First-principles data

C2/m β-Ga2O3 as a free-standing (010) film of 10 cation layers, indexed on a 12.2 × 3.0 × 5.8 Å cell, with 4 H2O taken up on each face per 69 Å² cell | LDA on r2SCAN+rVV10 geometries (remark: not checked against measurements) | energy relative to the bulk β (C2/m) phase and free H2O at 0 K: -42.6 meV per cation